DFT results

trigonal lead magnesium niobate (Pb₃MgNb₂O₉) (P-3m1), gap: HSE06, wavelength: 589, thickness: 500
functional: an independent-particle absorption spectrum with spin-orbit coupling (PBE, with HSE06's shift)
theoretical energy of the absorption threshold above the fundamental gap, including spin–orbit interaction: 0.01 eV
difference in optical absorption threshold between polarizations including spin-orbit interaction: 0.00 eV
optical absorption coefficient at 589 nm including spin-orbit coupling: 0.00 per μm
maximum theoretical photovoltaic efficiency of a 500 nm thick absorber layer including spin-orbit coupling: 2.0 %
refractive index n at 589 nm (with SOC): 2.72
Δn (589 nm, with SOC): 0.067

tetragonal Cs₂SBr₄ (P4/mmm), gap: HSE06, wavelength: 589, thickness: 500
functional: an independent-particle absorption spectrum with spin-orbit coupling (r²SCAN, with HSE06's shift)
theoretical energy of the absorption threshold above the fundamental gap, including spin–orbit interaction: 0.76 eV
refractive index n at 589 nm (with SOC): 2.06
Δn (589 nm, with SOC): 0.611

GeSe (Cmcm), gap: own, wavelength: 589, thickness: 500
functional: an independent-particle absorption spectrum with spin-orbit coupling (PBE, with r²SCAN+rVV10's shift)
theoretical energy of the absorption threshold above the fundamental gap, including spin–orbit interaction: 0.40 eV
difference in optical absorption threshold between polarizations including spin-orbit interaction: 0.31 eV
optical absorption coefficient at 589 nm including spin-orbit coupling: 114.73 per μm
maximum theoretical photovoltaic efficiency of a 500 nm thick absorber layer including spin-orbit coupling: 10.7 %
refractive index n at 589 nm (with SOC): 5.01
Δn (589 nm, with SOC): 1.618

rhombohedral Mg₂OsH₆ (R-3), gap: HSE06, wavelength: 532, thickness: 500
functional: an independent-particle absorption spectrum with spin-orbit coupling (PBE, with HSE06's shift)
theoretical energy of the absorption threshold above the fundamental gap, including spin–orbit interaction: 0.43 eV
difference in optical absorption threshold between polarizations including spin-orbit interaction: 0.03 eV
optical absorption coefficient at 532 nm including spin-orbit coupling: 0.00 per μm
maximum theoretical photovoltaic efficiency of a 500 nm thick absorber layer including spin-orbit coupling: 0.0 %
refractive index n at 532 nm (with SOC): 2.31
Δn (532 nm, with SOC): 0.000

tetragonal SrHgTi₂O₆ (P4₂/nmc), gap: HSE06, wavelength: 589, thickness: 500
functional: an independent-particle absorption spectrum with spin-orbit coupling (r²SCAN, with HSE06's shift)
theoretical energy of the absorption threshold above the fundamental gap, including spin–orbit interaction: 0.13 eV
refractive index n at 589 nm (with SOC): 2.56
Δn (589 nm, with SOC): 0.051

LiZnSb (F-43m), gap: HSE06, wavelength: 2000, thickness: 500
functional: an independent-particle absorption spectrum with spin-orbit coupling (r²SCAN, with HSE06's shift)
theoretical energy of the absorption threshold above the fundamental gap, including spin–orbit interaction: 0.66 eV
refractive index n at 2000 nm (with SOC): 3.71
Δn (2000 nm, with SOC): 0.000

CsBr2Cl (Pmc21), gap: HSE06, wavelength: 589, thickness: 500
functional: an independent-particle absorption spectrum with spin-orbit coupling (r²SCAN, with HSE06's shift)
theoretical energy of the absorption threshold above the fundamental gap, including spin–orbit interaction: 0.04 eV
refractive index n at 589 nm (with SOC): 2.21
Δn (589 nm, with SOC): 0.946

HfZrO2Se2 (R3), gap: HSE06, wavelength: 589, thickness: 500
functional: an independent-particle absorption spectrum with spin-orbit coupling (r²SCAN, with HSE06's shift)
theoretical energy of the absorption threshold above the fundamental gap, including spin–orbit interaction: 0.55 eV
refractive index n at 589 nm (with SOC): 2.89
Δn (589 nm, with SOC): 0.000

orthorhombic K₃Cu₃P₂ (Cmcm), gap: own, wavelength: 589, thickness: 500
functional: an independent-particle absorption spectrum with spin-orbit coupling (r²SCAN, with r²SCAN+rVV10's shift)
theoretical energy of the absorption threshold above the fundamental gap, including spin–orbit interaction: 0.17 eV
refractive index n at 589 nm (with SOC): 3.55
Δn (589 nm, with SOC): 0.957

monoclinic Cs₂Ag₃I₇ (Pm), gap: HSE06, wavelength: 589, thickness: 500
functional: an independent-particle absorption spectrum with spin-orbit coupling (r²SCAN, with HSE06's shift)
theoretical energy of the absorption threshold above the fundamental gap, including spin–orbit interaction: 0.17 eV
refractive index n at 589 nm (with SOC): 3.42
Δn (589 nm, with SOC): 3.236

α-bismuth triborate, gap: HSE06, wavelength: 589, thickness: 500
functional: an independent-particle absorption spectrum with spin-orbit coupling (PBE, with HSE06's shift)
theoretical energy of the absorption threshold above the fundamental gap, including spin–orbit interaction: 0.33 eV
difference in optical absorption threshold between polarizations including spin-orbit interaction: 0.05 eV
optical absorption coefficient at 589 nm including spin-orbit coupling: 0.00 per μm
maximum theoretical photovoltaic efficiency of a 500 nm thick absorber layer including spin-orbit coupling: 0.0 %
refractive index n at 589 nm (with SOC): 1.90
Δn (589 nm, with SOC): 0.165

ThIrSb (F-43m), gap: HSE06, wavelength: 589, thickness: 500
functional: an independent-particle absorption spectrum with spin-orbit coupling (PBE, with HSE06's shift)
theoretical energy of the absorption threshold above the fundamental gap, including spin–orbit interaction: 0.03 eV
difference in optical absorption threshold between polarizations including spin-orbit interaction: 0.00 eV
optical absorption coefficient at 589 nm including spin-orbit coupling: 42.93 per μm
maximum theoretical photovoltaic efficiency of a 500 nm thick absorber layer including spin-orbit coupling: 28.9 %
refractive index n at 589 nm (with SOC): 5.19
Δn (589 nm, with SOC): 0.000